Calculated properties

formula & system & theory & remark & Co 2p3/2 BE shift from the substrate signal [eV] \\
\hline
(111)-oriented CoSi2 with a bare surface ending in the atomic planes Si, Co, Si & surface Co atom (bonded to 7 Si, and to Hf of the adsorbate; 0.6 Å below the adsorbate-free surface's top heavy atom; one of 3 alike) beside reacted HfI4 (split into HfI3 (on Co and Si) and I (on Co and Si)), adsorbed at an areal density of 0.91/nm² & RPBE ΔSCF on r2SCAN+rVV10 geometries & its lab check passed, but had no case like this; other products may be lower & -0.11 \\